Computed values

* 3R-indium monoselenide, N incorporated on the Se sublattice (NSe), site 3a, first coordination shell 3 × In, average site–In distance 2.65 Å: r2SCAN+rVV10 with HSE06 band edges (remark: this method missed its lab check) highest stable charge state 0.00 e, lowest value of q among the stable charge states -1 e
* zinc(II) selenide (ZnSe), Zr incorporated on the Zn sublattice (ZrZn): DD-RSH-CAM (remark: a further charge may be stable) highest stable charge state 2 e, lowest value of q among the stable charge states 0.00 e